Task: estimate the PBEsol result for FePd2Pt (P4/mmm, tetragonal).
Answer: DOS near EF (about ±0.4 eV) 1.049 states/eV per atom, near-EF spin polarization -44.80 %, maximum zone-centre phonon frequency ω_max of the modelled cell 256.2 1/cm, highest spin moment of any atom 3.285 μB and mixing enthalpy with respect to Pm-3m FePt3 and Pm-3m FePd3 -8.819 meV per atom